PBE+D2 run on SiO2 in P6222 finished: calculated band gap = 5.57 eV [measured: SiO2 (phase not stated): band gap = 8.95 eV]
PBEsol+U run on NaCrSe2 in R-3m, +1.5% uniaxial strain along [1-100] (remark: doubtful) finished: me* = 0.33 m₀
MS2 run on ZrHf₃O₈ in P4̄m2, No. 115, +2.4% (001) biaxial strain finished: calculated band gap = 4.17 eV
LDA run on ScGe₂SbTe₅ in P3m1, No. 156, +1% (101̄0) biaxial strain finished: directionally averaged hole effective mass (harmonic mean) = 0.178 m₀
PET-OMAD-S (machine-learned potential) run on hexagonal V₂N, uniaxially strained by +0.5% along [112̄0] finished: V/N = 10.2 Å^3/atom
PBE run on NiOCl, sheet finished: electronic density of states near the Fermi level (within about 0.2 eV) = 0.770 states/eV per atom
PBE+D3(BJ) run on SnZnF₆ in Pm, No. 6, -1% (100) biaxial strain finished: calculated band gap = 1.86 eV
PET-OMAD-S (machine-learned potential) run on Cd₃SnSe₂Te₂ in C2/m, No. 12 finished: frequency of the lowest Γ-point optical mode (negative values denote imaginary frequencies) = 38.21 cm-1